InSe (space group I-42d) | r²SCAN+rVV10 | volume per atom 30 A^3/atom